HfF4(100) with one added HfF4 unit, reaction HfI* + F* + SiI4(g) → HfI2* + SiFI3(g) at the added Hf atom (originally bonded to 6 F), 1.52 nm² cell by r²SCAN+rVV10 (remark: not checked against measurements) -> ΔE_rxn for the ligand-uptake step -0.17 eV
fluorinated rutile SnO2(110), with 9.3 F per nm², reaction Sn* + N2H4(g) → Sn(N2H4)* at a top Sn atom (originally bonded to 5 O and 1 F), 1.29 nm² cell by HSE06-D3(BJ)//r²SCAN+rVV10 (remark: not checked against measurements; a state may be metastable; sensitive to the slab's thickness) -> ΔE_rxn for the ligand-uptake step -1.10 eV
CuCl(110), reaction Cu* + TMEDA(g) → Cu(TMEDA)* (TMEDA = tetramethylethylenediamine) at a top Cu atom (originally bonded to 3 Cl), 1.60 nm² cell by r²SCAN+rVV10 (remark: not checked against measurements; the whole slab distorted, so it may not be the real surface) -> ΔE_rxn for the ligand-uptake step -1.56 eV
CaF2(111), reaction Ca* + F* + HNMe2(g) → Ca(NMe2)* + HF(g) at a top Ca atom (originally bonded to 7 F), 1.52 nm² cell by HSE06-D3(BJ)//r²SCAN+rVV10 (remark: not checked against measurements) -> ΔE_rxn for the ligand-uptake step 2.07 eV
bare β-Ga2O3(010), reaction Ga* + Hdmae(g) → Ga(dmae)* + H* (on O) (dmae = 2-dimethylaminoethoxide) at a top Ga atom (originally bonded to 3 O), 1.37 nm² cell by rev-vdW-DF2//r²SCAN+rVV10 (remark: not checked against measurements; the surface is metastable, as it has a lower form) -> ΔE_rxn for the ligand-uptake step -3.73 eV
α-AlF3(01-12) at the hexacoordinated surface site, reaction Al* + F* + HI(g) → AlI* + HF(g) at a top Al atom (originally bonded to 6 F), surface area of 1.92 nm² per cell by rev-vdW-DF2//r²SCAN+rVV10 (remark: not checked against measurements) -> ΔE_rxn for the ligand-uptake step 0.51 eV
ZnF2 (110), reaction Zn* + PEt3(g) → Zn(PEt3)* at a top Zn atom (originally bonded to 5 F), surface area of 1.65 nm² per cell by rev-vdW-DF2//r²SCAN+rVV10 (remark: not checked against measurements) -> ΔE_rxn for the ligand-uptake step -1.93 eV
LaCl3 (10-10), reaction LaBr* + Cl* + HBr(g) → LaBr2* + HCl(g) at a top La atom (originally bonded to 8 Cl), surface area of 1.96 nm² per cell by rev-vdW-DF2//r²SCAN+rVV10 (remark: not checked against measurements) -> ΔE_rxn for the ligand-uptake step -0.07 eV
δ-phase ZnCl2(100), reaction Zn* + Cl* + Htfac(g) → Zn(tfac)* + HCl(g) (tfac = trifluoroacetylacetonate) at a top Zn atom (originally bonded to 4 Cl), surface area of 1.82 nm² per cell by HSE06-D3(BJ)//r²SCAN+rVV10 (remark: not checked against measurements) -> ΔE_rxn for the ligand-uptake step 0.56 eV
fluorinated monoclinic HfO2(-111), with 18.3 F per nm², reaction Hf(OH)* + F* + H2O(g) → Hf(OH)2* + HF(g) at a top Hf atom (originally bonded to 6 F; already out on the surface, 6.3 Å from its lattice site), in a rebuilt form of the surface, 1.31 nm² cell by r²SCAN+rVV10 (remark: not checked against measurements; the surface has many rebuilt forms, and lower ones may exist; the surface is metastable, as it has a lower form) -> ΔE_rxn for the ligand-uptake step 0.18 eV
fluorinated bixbyite Y2O3(111), with 3.1 F per nm², reaction YH2* + F* + H2(g) → YH3* + HF(g) at a top Y atom (originally bonded to 3 O and 3 F), 1.94 nm² cell by ωB97M-V//r²SCAN+rVV10 (remark: not checked against measurements) -> ΔE_rxn for the ligand-uptake step 2.38 eV
SrF2 (111), reaction Sr(NMe2)* + F* + Ga(NMe2)3(g) → Sr(NMe2)2* + GaF(NMe2)2(g) at a top Sr atom (originally bonded to 7 F), surface area of 1.29 nm² per cell by HSE06-D3(BJ)//r²SCAN+rVV10 (remark: not checked against measurements) -> ΔE_rxn for the ligand-uptake step 1.39 eV
five-coordinate site of GaF3(01-12), reaction GaBr* + F* + HBr(g) → GaBr2* + HF(g) at a top Ga atom (originally bonded to 5 F), surface area of 2.01 nm² per cell by ωB97M-V//r²SCAN+rVV10 (remark: not checked against measurements; a state may be metastable) -> ΔE_rxn for the ligand-uptake step 0.17 eV
bare α-Al2O3(0001), reaction AlCl3(CH3CN)* + CH3CN(g) → AlCl3(CH3CN)2* at a top Al atom (originally bonded to 3 O), 1.37 nm² cell by HSE06-D3(BJ)//r²SCAN+rVV10 (remark: not checked against measurements; a state may be metastable; crowded by its periodic images) -> ΔE_rxn for the ligand-uptake step -0.73 eV
fluorinated anatase TiO2(101), with 10.3 F per nm², reaction Ti(NMe2)2* + F* + Ga(NMe2)3(g) → Ti(NMe2)3* + GaF(NMe2)2(g) at a top Ti atom (originally bonded to 4 O and 2 F), 1.16 nm² cell by r²SCAN+rVV10 (remark: not checked against measurements; a state may be metastable) -> ΔE_rxn for the ligand-uptake step 1.21 eV
Cl-terminated (-111) surface of monoclinic HfO2 with 9.2 Cl atoms per nm², reaction Hf* + Cl* + H2O(g) → Hf(OH)* + HCl(g) at a top Hf atom (originally bonded to 4 O and 3 Cl), surface area of 1.31 nm² per cell by HSE06-D3(BJ)//r²SCAN+rVV10 (remark: not checked against measurements; a state may be metastable; includes the strain of a crowded layer; may include a rearrangement of the surface) -> ΔE_rxn for the ligand-uptake step -0.93 eV